{"formula": "hexagonal K6Se4Zn", "sg": "P63mc, hexagonal", "case": "+1.5% biaxial strain parallel to (0001)", "xc": "HSE06@PBE", "calculated lowest direct bandgap [eV]": 2.448}